Q: What does EAM (force field) give for NiMoAl10 [P312] (ε_biax = -1% in the (0001) plane)?
A: The strain energy is 1.579 meV atom⁻¹ and the ⟨σ_∥⟩ (tension positive) is -1.590 GPa.

Task: estimate the PET-OMat-S+D3(BJ) (machine-learned potential) result for BiSbSe2Te [R3m] (ε_biax = -1.5% in the (0001) plane).
Answer: strain energy 2.189 meV atom⁻¹ and ⟨σ_∥⟩ (tension positive) -0.828 GPa

Q: What does PET-OMAD-S (machine-learned potential) give for Mg2CdO3 [C2/m] (+0.75% biaxial strain in the (100) plane)?
A: The strain energy is 0.944 meV atom⁻¹ and the ⟨σ_∥⟩ (tension positive) is 1.877 GPa.

Task: estimate the DFT (LDA) result for ordered Hf0.5Zr0.5O2 [Pc] (ε_biax = -2% in the (100) plane).
Answer: strain energy 11.64 meV atom⁻¹ and ⟨σ_∥⟩ (tension positive) -7.893 GPa

Q: What does non-SCC DFTB (tight binding) give for SiO2 (silicon(IV) oxide) [I-4m2] (ε_biax = -0.75% in the (100) plane)?
A: The strain energy is 0.829 meV atom⁻¹ and the ⟨σ_∥⟩ (tension positive) is -0.887 GPa.

Task: estimate the DFT (PBE) result for hieratite (KSF) (+0.8% [001] uniaxial strain).
Answer: strain energy -0.007 meV atom⁻¹ and uniaxial stress (tension positive) 0.189 GPa

Q: What does PET-OMat-S (machine-learned potential) give for Ti4AlGeC2 [P-6m2] (ε_biax = +2.4% in the (0001) plane)?
A: The strain energy is 15.93 meV atom⁻¹ and the ⟨σ_∥⟩ (tension positive) is 7.358 GPa.

Q: What does SCAN give for KNbO3 [Pm-3m] (+2.25% shear strain between [001] and [110])?
A: The strain energy is 2.348 meV atom⁻¹ and the shear stress σ_s is 2.354 GPa.

Task: estimate the SevenNet-0 (machine-learned potential) result for TiHf3C3N [R3m] (+1% biaxial strain in the (0001) plane).
Answer: strain energy 3.237 meV atom⁻¹ and ⟨σ_∥⟩ (tension positive) 4.368 GPa

Task: estimate the rigid-ion Morse (force field) result for Ba2TiSnO6 [P4/mmm] (ε_biax = -1.5% in the (001) plane).
Answer: strain energy 5.187 meV atom⁻¹ and ⟨σ_∥⟩ (tension positive) -4.246 GPa

Q: What does CHGNet 0.3.0 (machine-learned potential) give for B2 CoFe [Pm-3m] (-2% [110] uniaxial strain)?
A: The strain energy is -2.892 meV atom⁻¹ and the uniaxial stress (tension positive) is 1.705 GPa.

Q: What does PBEsol+D3(BJ) give for Ba2ZnBi2 [Ibam] (ε_biax = +3% in the (010) plane)?
A: The strain energy is 16.91 meV atom⁻¹ and the ⟨σ_∥⟩ (tension positive) is 2.389 GPa.

Q: What does DFT (PBEsol) give for Li4AgF5 [C2/m] (ε_biax = +0.75% in the (001) plane)?
A: The strain energy is 0.146 meV atom⁻¹ and the ⟨σ_∥⟩ (tension positive) is 0.765 GPa.

Q: What does DFT (PBE) give for wurtzite indium mononitride ([11-20], [0001] shear strain component = +2.25%)?
A: The strain energy is 1.164 meV atom⁻¹ and the shear stress σ_s is 1.041 GPa.

Task: estimate the PET-MAD-S 1.6+D3(BJ) (machine-learned potential) result for a sheet of CdI2 (cadmium diiodide) (under an in-plane biaxial strain of -0.8%).
Answer: strain energy 0.741 meV atom⁻¹ and average in-plane stress σ_2D (+ tensile, − compressive) -0.292 N/m

Q: What does DFT (r2SCAN) give for a sheet of WPI (-1.5% biaxial strain in its plane)?
A: The strain energy is 5.538 meV atom⁻¹ and the average in-plane stress σ_2D (+ tensile, − compressive) is -1.768 N/m.

Task: estimate the DFT (PBEsol) result for GaAlO3 [R32] ([11-20], [1-100] shear strain component = +3%).
Answer: strain energy 3.265 meV atom⁻¹ and shear stress σ_s 3.796 GPa

Task: estimate the PBE+D3(BJ) result for WMoS4 [P-6m2] (+2% biaxial strain in the (0001) plane, other dimensions held).
Answer: strain energy 11.88 meV atom⁻¹ and ⟨σ_∥⟩ (tension positive) 5.487 GPa

Task: estimate the PET-OMat-S (machine-learned potential) result for γ-YPS (ε_biax = -2.25% in the (001) plane).
Answer: strain energy 9.308 meV atom⁻¹ and ⟨σ_∥⟩ (tension positive) -5.058 GPa

Task: estimate the MACE-MPA-0+D3(BJ) (machine-learned potential) result for tetragonal lead(II) titanate (ε_biax = +2.4% in the (001) plane, all other strains zero).
Answer: strain energy 14.29 meV atom⁻¹ and ⟨σ_∥⟩ (tension positive) 6.865 GPa

Task: estimate the DFT (PBE) result for ordered Mg0.5Cd0.5 [P3m1] (ε_biax = +3% in the (0001) plane) (remark: doubtful).
Answer: strain energy 7.127 meV atom⁻¹

Q: What does DFT (LDA) give for tetragonal bismuth(III) oxychloride [P4/nmm] (+2% [001] uniaxial strain)?
A: The strain energy is 0.957 meV atom⁻¹ and the uniaxial stress (tension positive) is 0.853 GPa.

Q: What does SevenNet-l3i5 (machine-learned potential) give for CuZnS2 [P-4m2] (-1% biaxial strain in the (110) plane)?
A: The strain energy is 0.619 meV atom⁻¹ and the ⟨σ_∥⟩ (tension positive) is -0.525 GPa.

Task: estimate the rev-vdW-DF2 result for ordered W0.25Mo0.75Se0.75Te1.25 [P3m1] ([1-100], [0001] shear strain component = +1.12%).
Answer: strain energy 0.173 meV atom⁻¹ and shear stress σ_s 0.212 GPa

Task: estimate the PBE+D3(BJ) result for CdCl2 [R-3m] (+3% biaxial strain in the (0001) plane).
Answer: strain energy 8.657 meV atom⁻¹ and ⟨σ_∥⟩ (tension positive) 1.785 GPa

Task: estimate the DFT (PBE) result for Na5AgF6 [P2/m] (+2.4% [100] uniaxial strain).
Answer: strain energy 1.237 meV atom⁻¹ and uniaxial stress (tension positive) 1.403 GPa

Q: What does SevenNet-l3i5 (machine-learned potential) give for ZrTiN2 [P4/mmm] (-1% biaxial strain in the (110) plane)?
A: The strain energy is 4.194 meV atom⁻¹ and the ⟨σ_∥⟩ (tension positive) is -6.193 GPa.

Task: estimate the MACE-MPA-0 (machine-learned potential) result for Sr3CuFe2O6 [P4/mmm] (+1.5% [100] uniaxial strain).
Answer: strain energy 1.362 meV atom⁻¹ and uniaxial stress (tension positive) 2.025 GPa

Q: What does SevenNet-l3i5 (machine-learned potential) give for HfWN2 [P-6m2] (ε_biax = +2% in the (10-10) plane)?
A: The strain energy is 14.20 meV atom⁻¹ and the ⟨σ_∥⟩ (tension positive) is 10.56 GPa.

Q: What does PET-OMat-S+D3(BJ) (machine-learned potential) give for LaLuTa2O8 [C2] (-1% biaxial strain in the (001) plane)?
A: The strain energy is 1.655 meV atom⁻¹ and the ⟨σ_∥⟩ (tension positive) is -2.171 GPa.

Q: What does MACE-MPA-0 (machine-learned potential) give for a sheet of GeS (+3% biaxial strain in its plane)?
A: The strain energy is 9.285 meV atom⁻¹ and the average in-plane stress σ_2D (+ tensile, − compressive) is 1.084 N/m.

Q: What does PET-OMat-S (machine-learned potential) give for InWO3 [Pm-3m] (-0.75% [001] uniaxial strain)?
A: The strain energy is 0.517 meV atom⁻¹ and the uniaxial stress (tension positive) is -1.645 GPa.